At the RPBE level, Cl at the Σ7 (111) twist grain boundary in fcc Cu (one solute atom per 1.16 nm²) (remark: only its sign in r2SCAN was checked against measurements) shows a change in Griffith work of interfacial separation per solute atom (Rice-Wang, negative if embrittling), solute kept at the site where cleavage finds it of -2.40 eV.

According to RPBE, C at the Σ17 (530)[001] symmetric tilt boundary in bcc Mo (one solute atom per 0.87 nm²) (remark: only its sign in r2SCAN was checked against measurements) has a free-surface minus interface segregation energy per solute atom (Rice-Wang, negative = embrittling), with the most stable site on either fracture surface of -0.33 eV.

According to r2SCAN meta-GGA, hcp Ru (112̄4)[11̄00] symmetric tilt grain boundary containing C (one solute atom per 0.65 nm²) (remark: only its sign was checked against measurements; the host has moments that may be an artifact) has a change in Griffith work of interfacial separation per solute atom (Rice-Wang, negative if embrittling), solute kept at the site where cleavage finds it of -0.25 eV and a change in the Griffith work of interfacial separation due to the solute (solute left at the site where cleavage finds it) of -0.06 J m⁻².